Calculated properties

At the r²SCAN+rVV10 level, the reaction H* + H* → H2(g) (recombinative desorption) at the two atoms of one dimer (Ge-H and Ge-H) on H-terminated Si(001)-(2×1) (2.36 nm² cell) shows a ΔZPE‡ of -0.12 eV and a difference in zero-point energy between the separated products and the reactant state (products minus reactant) of -0.14 eV.